DFT results

Task: estimate the RPBE//rev-vdW-DF2 result for an adlayer of CH3C on Si-terminated tetragonal WSi2(112) (1.24 nm² cell) (remark: not checked against measurements; the surface itself rearranges; a forced packing, past saturation).
Answer: mean formation energy per adsorbate (9.6 per nm², against CH4(g) and H2(g)) 3.21 eV

Q: What does DFT-LDA give for antipolar orthorhombic (Pbca) Hf0.5Zr0.5O2 with Si on 6.25% of the cation sites (clamped to the polar phase's (001) plane at -3% biaxial strain, in its own lowest orientation, one quasi-random Hf15Zr15Si2O64 cell) (remark: not checked against measurements)?
A: The shortest edge of the pseudocubic cell is 4.830 Å, the middle edge of the pseudocubic cell is 5.070 Å and the longest edge of the pseudocubic cell is 5.185 Å.

Q: What does r2SCAN meta-GGA give for the hcp Ru(0001) / 3.5 O atoms per nm² / hcp Ru(0001) junction (listed from the bottom up, close-packed rows parallel) (remark: this method missed its lab check; an idealized interface; the parted faces rebuild)?
A: The work of separation (at the weakest cut) is 4.27 J/m².

Task: estimate the r²SCAN-D4//ωB97X-D3(BJ) result for the gas-phase dissociation LuI3 → LuI2 + I (remark: not checked against measurements).
Answer: bond dissociation energy at 0 K 3.84 eV

Q: What does HSE06 at r²SCAN's lattice give for a nearest-neighbor H(i)–Mg(Ga) pair in wurtzite gallium mononitride (charge 0, Cs symmetry, local vibrational mode: the highest of 4, mainly a stretch of N-H)?
A: The harmonic wavenumber is 3344 cm-1.

Task: estimate the LDA on PBEsol geometries result for B atoms randomly occupying interstitial sites in cubic elemental tantalum in Im-3m, no. 229 (3.0 for every 100 atomic sites of the perfect crystal).
Answer: density of states at the Fermi level 1.2 states/(eV atom)

Q: What does r²SCAN+rVV10 give for one tantalum atom on a suspended hexagonal BN single layer with one boron monovacancy (at the relaxed adatom position) (remark: this method missed its lab check)?
A: The distance from the sheet's mid-plane is 1.34 Å.

Task: estimate the ωB97M-V/C-PCM//B3LYP-D4 result for Ge–O bond cleavage in Ge(OH)2F-OGe(OH)3 (a cluster model of GeO2) by H3PO4 in aqueous solution (3 added explicit waters, c(etchant) = 1 mol/L, along the associative path) (remark: this method missed its lab check; the change with temperature is unreliable).
Answer: log10 of the Eyring rate per bond in s⁻¹ (80 °C, 1 mol/L of etchant) 4.1 and log10 of the Eyring rate per bond in s⁻¹ (160 °C, 1 mol/L of etchant) 3.5

Task: estimate the transition-state theory on r²SCAN+rVV10 result for the reaction Si-H + H2 → Si-H + H2 of one molecule with one Si-H bond in hydrogenated amorphous silicon carbide (SiC:H) with 42% H (modelled as Si40C44H60) (at one 1.47 Å bond picked for a low transition state, with the attacked Si bonded to 1 H and 3 C, and the leaving H to 1 Si) (remark: not checked against measurements; the glass is a bond-switching model; other bonds change too; no tunnelling or back reaction).
Answer: log10 of the prefactor in s⁻¹ (including the zero-point term, 25 °C) 11.9, log10 of the rate constant in s⁻¹ (once the molecule is beside the bond, 400 °C) -5.5, log10 of the rate per bond in s⁻¹ (in equilibrium with the gas at 1 bar, 400 °C) -11.1, log10 of the prefactor in s⁻¹ (including the zero-point term, 400 °C) 11.7, log10 of the rate constant in s⁻¹ (once the molecule is beside the bond, 900 °C) 1.6 and log10 of the rate per bond in s⁻¹ (in equilibrium with the gas at 1 bar, 900 °C) -3.6

Q: What does r2SCAN meta-GGA give for hexagonal trisilicon tetranitride in P6_3/m, no. 176 (β-Si3N4 type, [10-10] tension, other stress components relaxed)?
A: The distance between the Si-N neighbours that the load stretches most (at 0% tensile strain) is 1.734 Å, the distance between the Si-N neighbours that the load stretches most (at 1% tensile strain) is 1.741 Å, the distance between the Si-N neighbours that the load stretches most (at 2.5% tensile strain) is 1.753 Å, the distance between the Si-N neighbours that the load stretches most (at 5% tensile strain) is 1.775 Å, the distance between the Si-N neighbours that the load stretches most (at 7.5% tensile strain) is 1.800 Å and the distance between the Si-N neighbours that the load stretches most (at 10% tensile strain) is 1.828 Å.

Q: What does rev-vdW-DF2 give for the reaction CH3C(CH)O* + O* → CH3C(C)O* + OH* on the Co(0001) surface?
A: The C-H distance in the transition state (breaking bond) is 1.49 Å, the H-O distance in the transition state (forming bond) is 1.23 Å, the magnitude of the transition state's imaginary frequency (rigid slab) is 1552 cm-1, the net Bader charge on the adsorbate in the transition state is -1.64 e and the zero-point correction to the forward barrier is -0.14 eV.

Q: What does DD-r²SCAN + one-dimensional multiphonon theory with HSE06 coupling give for a P(O) center in monoclinic hafnium(IV) oxide in P2_1/c, no. 14 (O site with 3 Hf ligands, mean bond length 2.08 Å, net spin moment 0 μB when the charge is +3 and 1 μB when it is +2, metastable geometry at charge +3) (remark: it has rearranged away from the named sites; one charge is never the lowest (negative U); one vibration describes it poorly; other routes probably dominate; depends on where the coupling is taken; such values missed their lab check badly, and real capture can be far faster)?
A: The direct multiphonon capture cross-section at 300 K (electron capture at charge +3) is 8.4e-21 cm².

Q: What does r2SCAN meta-GGA give for a nearest-neighbor V(Zn)–Hf(In) pair in monoclinic indium gallium zinc oxide in P2/m, no. 10 (Ga and Zn ordered in rows, charge -1, on the In site with 6 O at 2.17 to 2.23 Å, atom: O with 2 Ga at 1.83 Å and 1 Zn at 2.13 Å, 2.1 Å from the defect)?
A: The Bader charge of O (ground state) is -1.27 e and the change in the Bader charge of O (from the perfect crystal) is 0.03 e.

Task: estimate the rev-vdW-DF2 result for solid Zn4(OtBu)4(Et)4 (molecular crystal, space group P-1, 2 formula units per primitive cell, an ordered model of a disordered crystal).
Answer: density 1.447 g/cm³

Task: estimate the B2GP-PLYP-D3(BJ)//ωB97X-D3(BJ) result for the gas-phase dissociative electron attachment e⁻ + As(OMe)2 → As(OMe)⁻ + OCH3 (remark: not checked against measurements).
Answer: thermochemical threshold energy at 0 K 2.24 eV

Task: estimate the harmonic transition-state theory on rev-vdW-DF2 result for the reaction CH3C(CH3)NH* → CH3C(CH3)N* + H* on Si-terminated hexagonal MoSi2(10-11) (remark: this method missed its lab check on barriers).
Answer: log10 of the forward rate constant in s⁻¹ (200 °C) 4.6, log10 of the forward rate constant in s⁻¹ (300 °C) 6.4, log10 of the forward rate constant in s⁻¹ (400 °C) 7.7, log10 of the backward rate constant in s⁻¹ (300 °C, per site at unit coverages) 2.5 and log10 of the reaction probability per collision from the gas (300 °C) 0.0

Q: What does r2SCAN meta-GGA give for the 18 Ga atoms in amorphous In-Ga-Zn oxide (In:Ga:Zn = 2:1:1) (defect-free, quenched sample 7) (remark: not checked against measurements; a learned potential made the glass)?
A: The standard deviation over atoms of the initial-state Ga 1s shift is 0.24 eV, the lowest initial-state Ga 1s binding-energy shift (relative to their mean) is -0.46 eV and the highest initial-state Ga 1s binding-energy shift (relative to their mean) is 0.56 eV.

Task: estimate the r2SCAN meta-GGA result for Ag substituting for Al at the Σ5 (310)[001] symmetric tilt grain boundary in CsCl-type NiAl (3.86 solute atoms per nm²) (remark: the solute changed the boundary's structure).
Answer: shortest Ag-Al distance 2.44 Å, shortest Ag-Ni distance 2.63 Å, shortest Ag-Ag distance 2.86 Å, Bader charge of the Ag solute -0.54 e and expansion normal to the boundary, relative to the clean one 0.06 Å

Q: What does r2SCAN meta-GGA give for a Fe(i) center in cubic magnesium monoxide in Fm-3m, no. 225 (remark: a lower state may be missing)?
A: The local moment on the Fe atom (charge +1, in its PAW sphere) is 2.68 μB and the local moment on the Fe atom (charge 0, in its PAW sphere) is 1.91 μB.

Task: estimate the r²SCAN ΔSCF on r²SCAN+rVV10 geometries result for a Cl atom (bonded to Ti of the surface; one of 2 alike) of the adsorbed product of the step MoO2Cl* → MoO2* + Cl* (earlier: MoO2Cl2 dissociates at its bond to Cl) on clean TiN(100) (0.86 nm⁻² coverage) (remark: its lab check passed, but had no case like this; the product may have lower forms).
Answer: core-level Cl 2p3/2 binding energy (from the Fermi level, calibrated to one measured line) 197.94 eV

Q: What does r²SCAN+rVV10+SOC give for H on S's site in free-standing monolayer 2H-MoS2 (remark: such values missed their lab check)?
A: The transition level above valence band (+1/0) is 0.42 eV, the transition level below conduction band (+1/0) is 1.31 eV, the transition level relative to the vacuum level (+1/0) is -5.70 eV, the transition level above valence band (0/-1) is 1.39 eV, the transition level below conduction band (0/-1) is 0.34 eV and the transition level relative to the vacuum level (0/-1) is -4.73 eV.

Q: What does r²SCAN+rVV10 give for Cl2 adsorbed on dried amorphous SiO2, with strained, exposed Si and 1.4 free OH per nm² (coverage 0.69 per nm², intact) (remark: this method missed its lab check; one small patch, and a learned potential made the glass; the surface is metastable, as it has a lower form)?
A: The adsorption energy (negative if bound) is -0.41 eV.

Task: estimate the PBE0-D3(BJ)/SMD//B3LYP-D4 with no outer waters result for [Mn(H2O)6]²⁺(aq) + C3H4N2(aq) ⇌ [Mn(C3H4N2)(H2O)5]²⁺(aq) + H2O (ligand, in any protonation state: imidazole) (remark: the same calculation in ωB97M-V/SMD missed its lab check; the method's mean absolute error on like measurements is 8.8 log units).
Answer: log10 of the binding constant at 25 °C 2.4

Q: What does LC-ωPBE-D3(BJ)/SMD//B3LYP-D4 give for the aqueous cleavage of the Si-O bond of Si(OH)3-OTi(OH)3 (a cluster model of a silicate of Ti) by water (3 further explicit waters, in pure water, associative path) (remark: this method missed its lab check; includes the metal's uptake of water; the metal may hold too few waters; forms with a further bridge, which can be much lower, were left out)?
A: The Gibbs energy of the reactant complex relative to the separated reactants (25 °C) is 5.2 kJ/mol, the Gibbs energy of the intermediate relative to the separated reactants (adduct, 25 °C) is 63.7 kJ/mol and the Gibbs energy of the product complex relative to the separated reactants (25 °C) is 23.7 kJ/mol.

Task: estimate the r2SCAN meta-GGA result for a random fcc Cu0.25Au0.75 alloy.
Answer: lattice constant a 4.016 Å, mean Au-Au bond length 2.883 Å, mean Au-Cu bond length 2.785 Å and mean Cu-Cu bond length 2.820 Å

Q: What does ωB97M-V/SMD//B3LYP-D4 give for HF attack on the germanium model cluster Ge(GeH3)3-GeH3 with Ge–Ge bond rupture in aqueous solution (1 M etchant, +3 explicit H2O, direct reaction, no adduct formed) (remark: this method missed its lab check)?
A: The Gibbs energy of the reactant complex relative to the separated reactants (25 °C) is 27.2 kJ/mol, the Gibbs energy of the transition state relative to the separated reactants (Ge-F forms, Ge-Ge breaks and 4 H transfers, 25 °C) is 175.0 kJ/mol and the Gibbs energy of the product complex relative to the separated reactants (25 °C) is 41.1 kJ/mol.

Q: What does rev-vdW-DF2 give for bis(cyclopentadienyl)ruthenium adsorbed on a bare Cu(100) slab (non-dissociative adsorption, θ = 0.99 nm⁻²) (remark: the same calculation in r2SCAN+rVV10 missed its lab check)?
A: The adsorption energy (negative if bound) is -0.64 eV.

Q: What does ωB97M-V//ωB97X-D3(BJ) give for gaseous TiCl(NMe2) (name: chloro(dimethylamido)titanium)?
A: The change in the cation's energy on relaxing from the neutral's geometry is -0.19 eV.

Q: What does DD-PBE0 give for molecular O2 trapped interstitially in an amorphous In/Ga/Zn oxide, In:Ga:Zn = 4:2:3 (at a site beside a void where it rests at charge -1 as a superoxide ion, with O bonded to Zn at 2.10 Å, Zn at 2.17 Å, and O bonded to Zn at 2.05 Å, Zn at 2.48 Å) (remark: a learned potential made the glass; not checked against measurements, and a related check on crystals missed; one site in one model; includes a lasting rearrangement of the glass)?
A: The transition level below conduction band (-1/-2) is 0.61 eV.

Q: What does LAK ΔSCF on r²SCAN geometries give for an O atom (neighbours In at 2.05 Å (which has 4 O), In at 2.06 Å (6 O), In at 2.07 Å (6 O); 2.53 Å from the defect) at interstitial H (charge -1; as H on metal; nearest metals Zn at 1.6 Å, In at 1.9 Å, In at 2.9 Å, Zn at 3.1 Å and In at 3.5 Å) in amorphous indium-zinc oxide (5:1 In:Zn) (remark: not checked against measurements; a learned potential made the glass; usually not the lowest form at this charge; without the cell's charged background, about 0.2 eV higher per unit of positive charge)?
A: The core-level O 1s binding-energy shift (relative to its element's mean in the defect-free film) is -0.52 eV.

Task: estimate the ωB97M-V//ωB97X-D3(BJ) result for the gas-phase dissociative ionization e⁻ + CrO2(OH) → CrO2 + OH⁺ + 2 e⁻ (remark: not checked against measurements; the double hybrid and the other functionals disagree).
Answer: thermochemical threshold energy at 0 K 16.82 eV

Task: estimate the HSE06 hybrid DFT result for a nearest-neighbor V(O)–N(O) pair in alpha-aluminum(III) oxide in R-3c, no. 167 (charge +2, spin 1/2, about C1 symmetry, nucleus: O with 4 Al at 1.83 to 2.02 Å, 2.6 Å from the atom with the most spin).
Answer: principal ¹⁷O hyperfine value (smallest in size) -5.76 MHz, principal ¹⁷O hyperfine value (middle in size) -5.91 MHz, principal ¹⁷O hyperfine value (largest in size) -23.6 MHz and core-polarization part of the isotropic ¹⁷O hyperfine coupling 4.47 MHz